DFT results

ordered GeS$_{0.25}$Se$_{0.25}$Te$_{0.5}$ in P$\bar{4}$m2 by PBEsol -> density of states within about 0.2 eV of the Fermi energy 0.319 states/eV per atom
Ni$_{2}$PtCo$_{3}$W$_{2}$ in Pmm2, -1.5% uniaxial deformation along [001] by N12 -> density of states within about 0.2 eV of the Fermi energy 0.809 states/eV per atom, strain-induced change in total energy 2.297 meV/atom, tension-positive uniaxial stress -3.850 GPa